Simulation summary

| crystal | space group | functional | result |
|---|---|---|---|
| K₂Pa₂Te₅ | Cmce, #64 | r2SCAN+rVV10 | magnetic moment on the protactinium atom 0.98 Bohr magnetons |
| FeNi4Pt7 | P-1 | r2SCAN | magnetic moment on the iron atom 3.40 Bohr magnetons |